Crystal, System, Functional, Remark, Net Mo growth per cycle (100 °C) [atoms/nm²], Net Si growth per cycle (100 °C) [atoms/nm²]
"thermal ALD of MoSi2 on Si-terminated hexagonal MoSi2(10-11) from MoH2Cp2, then SiH2I2", "doses: 10 Pa for 2 s then 100 Pa for 10 s, with 5 s purges", a mean-field microkinetic model on r2SCAN+rVV10//rev-vdW-DF2 (worse than guessing on published processes), "this model missed its lab check; growth from the precursor alone may be false; the model has no sink for the precursor's carbon, so any that stays limits growth; some by-products' volatility is assumed; saturation is unsure, as dense layers rebuild the surface; no growth of MoSi2; that may be false, as this functional puts deposition too far uphill", 0.00, 0.00